First-principles data

| Crystal | Symmetry | System | Functional | Allen-Dynes logarithmic average frequency ωln (r2SCAN, any SOC correction included) [meV] | Defect-free London length λL calculated with r2SCAN, including the spin-orbit correction if any [nm] | Intrinsic coherence length ξ0 (r²SCAN, SOC-corrected where applicable) [nm] | Relative spread of the superconducting gap over the Fermi surface (r2SCAN, with any SOC correction) [%] | Electron–phonon coupling constant times mean square phonon energy (r2SCAN, including any spin–orbit correction) [meV²] |
|---|---|---|---|---|---|---|---|---|
| rhombohedral Ga4Ge2LaRh | #166 | spin-orbit: if heavy | r2SCAN | 10.5 | 62 | 646 | 102 | 104 |